First-principles data

Crystal & Symmetry & Case & Method & Shortest H–Al separation, defect charge +2 [angstrom] & Distance of the H atom from the lattice site, charge +2 [angstrom] & Shortest H–Al separation, defect charge 0 [angstrom] & Distance of the H atom from the lattice site, charge 0 [angstrom] & Shortest H–Al separation, defect charge -1 [angstrom] & Distance of the H atom from the lattice site, charge -1 [angstrom] \\
\hline
wurtzite AlN & P6_3mc & substitutional H on the N site & r²SCAN & 2.03 & 0.15 & 1.62 & 1.73 & 1.69 & 1.34 \\